- clean molybdenum (110) surface, reaction Hf(NMe2)4 → C8H23HfN4* + H* (by C-H scission; Hf(NMe2)4 = tetrakis(dimethylamido)hafnium) at a full inhibitor layer of acetic acid (bound by AcOH → C2H3O* + O* + ½ H2; 3.9 per nm²), less one molecule per cell,, at a gas pressure of 10 Pa, in a 1.54 nm² simulation cell: transition-state theory on r²SCAN+rVV10 (remark: not checked against measurements; an unconfirmed saddle; with estimated vibrations) Arrhenius activation energy of the reaction from the adsorbed state (250 °C) 0.30 eV, log10 of the prefactor of the reaction from the adsorbed state in s⁻¹ (250 °C) 13.1, log10 of the rate constant of the reaction from the adsorbed state in s⁻¹ (250 °C) 10.2, log10 of the reverse rate constant in s⁻¹ (250 °C) 1.1, log10 of the reaction probability per collision (250 °C) 0.0
- clean ruthenium (0001) surface, reaction MoCl5 → MoCl4* + Cl* at a full inhibitor layer of pyridine (bound by pyridine → pyridine*; 2.5 per nm²), less one molecule per cell,, at a gas pressure of 10 Pa, in a 1.57 nm² simulation cell: transition-state theory on r²SCAN+rVV10 (remark: not checked against measurements; with estimated vibrations) Arrhenius activation energy of the reaction from the adsorbed state (400 °C) 0.16 eV, log10 of the prefactor of the reaction from the adsorbed state in s⁻¹ (400 °C) 13.2, log10 of the rate constant of the reaction from the adsorbed state in s⁻¹ (400 °C) 12.0, log10 of the reverse rate constant in s⁻¹ (400 °C) 9.1, log10 of the forward rate per site in s⁻¹, ignoring the reverse reaction (400 °C) 4.1